CCSD(T)//ωB97X-D3(BJ) run on gaseous SbH, name: antimony monohydride (remark: not checked against measurements) finished: ionisation energy (vertical) = 8.62 eV, adiabatic IE = 8.63 eV, vertical electron affinity = 1.21 eV, adiabatic electron affinity EA_ad = 1.22 eV, anion vertical electron detachment energy (VEDE) = 1.21 eV
HSE06 run on quartz (SiO2) (P3_221, No. 154), substitutional Au on the Si site (Au_Si), charge -2, spin 1/2, about C1 symmetry, nucleus: O with 1 Si at 1.55 Å and 1 Au at 2.38 Å, 2.38 Å from the atom with the most spin finished: ¹⁷O HFC principal value A_ii (lowest in magnitude) = -21.3 MHz, ¹⁷O principal hyperfine coupling constant (middle by magnitude) = -21.4 MHz, principal component of A(¹⁷O) with the largest absolute value = -51.0 MHz, A_iso^core(¹⁷O) = 7.81 MHz
r2SCAN+rVV10 run on Ti-substituted Pbca Hf0.5Zr0.5O2 (antipolar orthorhombic), Ti/(all cations) = 6.25%, epitaxially strained to the (001) plane of the polar phase at -1% biaxial strain, in its own lowest-energy orientation, single Hf15Zr15Ti2O64 SQS (remark: not checked against measurements) finished: energy relative to the polar orthorhombic Pca2_1 film = -20.2 meV per formula unit
ωB97M-V//ωB97X-D3(BJ) run on the gas-phase dissociative ionization e⁻ + PH(tBu) → PH⁺ + tBu + 2 e⁻ (remark: not checked against measurements) finished: 0 K thermochemical limit for the reaction = 12.57 eV
PBEsol on rescaled r2SCAN geometries (VASP) run on SiC (P63mc), P on C's site at the single Shockley stacking fault (3,1) on (0001), 4H polytype, Zhdanov numbers counted towards the Si face, charge +1 (remark: not checked against measurements; uncertain by about 0.005 eV from the potential step across the fault) finished: energy change on moving the guest from a bulk cubic site on its lower-energy side of the polar fault to the site nearest the fault plane (negative if bound) = 0.096 eV, energy change on moving the guest from a bulk cubic site on its lower-energy side of the polar fault to the lowest-energy site near the fault (negative if bound) = 0.014 eV
RPBE//rev-vdW-DF2 run on the reaction CH3C* → CH3* + C* on Al-terminated θ-CuAl2(001) finished: activation energy from the adsorbed reactant = 2.11 eV
RPBE ΔSCF on r2SCAN+rVV10 geometries run on bare Cu(111), surface Cu atom (bonded to 9 Cu, and to Cl and Si of the adsorbate; 0.1 Å above the adsorbate-free surface's top heavy atom) beside reacted SiMe2Cl2 (split into C2H6ClSi (on Cu) and Cl (on Cu)), coverage 1.14 per nm² (remark: its lab check passed, but had no case like this; other products may be lower) finished: Cu 2p3/2 XPS peak position on a Fermi-referenced binding-energy scale calibrated with one measured line = 932.66 eV, copper 2p3/2 core-electron binding energy shift (ΔCEBE) from the same level in the substrate = -0.15 eV
r2SCAN+rVV10 run on wurtzite AlN with Mg on 16.7% of the cation sites and Si on 16.7% of the cation sites, (0001) film at +1% biaxial strain, one quasi-random Al32Mg8Si8N48 cell (remark: not checked against measurements) finished: a-axis lattice parameter = 3.147 Å, c-axis lattice parameter = 4.952 Å
LAK on r2SCAN geometries run on a-InGaO (In:Ga = 1:5), O atom (bonded to 1 In and 2 Ga; 2.17 Å from the defect) at an O vacancy (charge +2; the missing O was bonded to 4 Ga; nearest metals Ga at 2.2 Å, Ga at 2.2 Å, Ga at 2.5 Å, Ga at 2.7 Å and Ga at 3.5 Å) (remark: such values missed their lab check; a learned potential made the glass) finished: nuclear quadrupole coupling constant C_Q of ¹⁷O = 6.12 MHz
HSE06 ΔSCF on r2SCAN+rVV10 geometries run on amorphous InGaZnO4 with 6.9 OH per nm², surface In atom (bonded to 4 O, and to Cl of the adsorbate; 1.4 Å below the adsorbate-free surface's top heavy atom) beside intact adsorbed Si2Cl6, coverage 0.86 per nm² (remark: its lab check passed, but had no case like this; one small patch, and a learned potential made the glass; the surface is metastable, as it has a lower form; its calibration, in a metal, may not carry over; at best metastable, as a reacted form is lower; a bond of the surface opens) finished: In 3d5/2 binding energy (referenced to the vacuum level of the adsorbate-free surface, calibrated to one measured line) = 450.23 eV
r2SCAN run on monoclinic HfO2 (P2_1/c, No. 14), H-N pair (H_i–N_i), charge 0, C1 symmetry, local vibrational mode: the highest of 4, mainly a stretch of N-H finished: fraction of the mode's kinetic energy localized on the defect's H atom = 0.94, fraction of the mode's kinetic energy localized on the defect's N atom = 0.07
B3LYP-D4/C-PCM with no outer waters run on aqueous [BiF(OH)(H2O)3]⁺ ion, distorted square-based pyramidal, singlet spin state finished: O–H distance for the bond involving the most positive hydrogen atom = 0.973 Å, zero-point energy correction = 224.0 kJ/mol, Bi coordination number = 5